{"compound": "trigonal CHfNbS", "space_group": "P3̄m1, trigonal", "method": "HSE06", "remark": "doubtful: it includes the strain energy of another functional's geometry", "energy per atom referenced to the P6̄m2 atomic arrangement [meV per atom]": 6.000}
{"compound": "Ni2AgCu5", "space_group": "Pmm2", "system": "-3% uniaxial strain along [100]", "method": "EAM (force field)", "total energy per atom referenced to zero strain [meV per atom]": 4.070, "σ_uniaxial (tensile > 0) [GPa]": -3.888}
{"compound": "Pt2ZnGe2", "space_group": "P-3m1", "method": "HSE06", "DOS within ~0.2 eV of E_F [states/eV per atom]": 0.247, "VRH shear modulus G [GPa]": 36.67, "Young's modulus (Voigt–Reuss–Hill average) [GPa]": 100.9, "C11 [GPa]": 158.7, "C12 [GPa]": 99.91, "C13 [GPa]": 129.8}
{"compound": "Cu3AgCd2Si2S4Te4", "space_group": "C2", "method": "HSE12s", "calculated band-gap energy [eV]": 1.12}
{"compound": "rhombohedral Cu₄Fe₃", "space_group": "R3, rhombohedral", "method": "EAM (force field)", "bulk modulus [GPa]": 132}
{"compound": "CaTe2O5", "space_group": "C2/c", "method": "HSE06", "calculated band-gap energy [eV]": 3.93}
{"compound": "tetragonal FePt₆Zn", "space_group": "P4/mmm, tetragonal", "method": "MACE-MPA-0 (machine-learned potential)", "V/N [Å³/atom]": 15.1}
{"compound": "tetragonal calcium orthostannate", "space_group": "I4/mmm, tetragonal", "method": "PBEsol", "average electron effective mass [m₀]": 0.37}
{"compound": "Ag2HgSiSe2Te2", "space_group": "Pm", "system": "-1.2% uniaxial strain along [001]", "method": "HSE06", "calculated direct gap E_g,dir [eV]": 0.582}
{"compound": "rhombohedral C₄Zr₅", "space_group": "R3̄m, rhombohedral", "method": "MACE-MPA-0 (machine-learned potential)", "bulk modulus [GPa]": 194}
{"compound": "ZrTiPd2Si2", "space_group": "R3m", "system": "+2.4% biaxial strain in the (11-20) plane", "method": "r2SCAN", "photon energy at which the absorption coefficient reaches 10 μm⁻¹ [eV]": 1.564, "optical reflectance for 589 nm light [%]": 56.56, "refractive index at a wavelength of 589 nm": 5.522, "k (589 nm)": 2.883, "refractive index at a wavelength of 193 nm": 1.604, "k (193 nm)": 2.691}
{"compound": "Ba2Sb2O7", "space_group": "C2/m", "method": "MACE-MPA-0 (machine-learned potential)", "minimum optical phonon frequency ω_min at the Γ point (imaginary modes negative) [cm^-1]": 63.69}
{"compound": "tetragonal Au₂KP", "space_group": "I4̄2d, tetragonal", "system": "(001) in-plane biaxial strain of +1.5%, no out-of-plane cell relaxation", "method": "vdW-DF-C09", "remark": "doubtful", "average electron effective mass [m₀]": 0.15}
{"compound": "orthorhombic AgGe₂P₃", "space_group": "Imm2, orthorhombic", "method": "LDA", "V/N [Å³/atom]": 20.1}
{"compound": "orthorhombic AsB₈P₆Sb", "space_group": "Amm2, orthorhombic", "system": "uniaxial strain ε = -3.6% along [001]", "method": "TM", "average electron effective mass [m₀]": 0.29}
{"compound": "trigonal HfPtS₈Sn₂", "space_group": "P3m1, trigonal", "system": "(0001) biaxial strain, ε = +2.4%", "method": "B1WC", "calculated band-gap energy [eV]": 1.53}